DFT results

Crystal & Symmetry & Functional & Result & observed \\
\hline
alpha-PbO2 & Pbcn & optB86b-vdW & ρ 9.44 g/cm³; E$_{hull}$ (compound itself excluded from the hull) -18 meV/atom; density of states at the Fermi energy 0.06 per eV per atom & density 9.67 g/cm³ (α) \\
SnS, doped with 10^16.3 cm⁻³ Tl, grown at 400 °C with anion share 1 & - & HSE (33% exact exchange) defect energies in mass action & log10 p (cm^-3) 18.69; common logarithm of the compensating charge per cubic centimetre 12.04; thermodynamic supersaturation -0.511 eV & - \\
TlCu4Se3 & P4/mmm & r2SCAN meta-GGA & E$_{f}$ -0.2 eV per atom & - \\
BaPtP & P2$_{1}$3 & r²SCAN+rVV10 & E$_{f}$ -1.3 eV per atom & - \\
FeCo$_{2}$Sn$_{2}$S$_{2}$ & C2/m & DFT (PBEsol) & magnetization M 0.0 μB per atom & - \\
Ba$_{3}$LaRhO$_{6}$ & R$\bar{3}$c & r2SCAN meta-GGA & V/N 17 Å³ per atom & - \\
Si(O)(O)–Si dimer capped with HO– on the left and –H on the right & - & DFT (PBE) & steric and strain contribution to the energy 0.50 eV per dimer & - \\
rock-salt LaS & Fm-3m & r2SCAN meta-GGA & magnetization M 0.0 μB per atom & - \\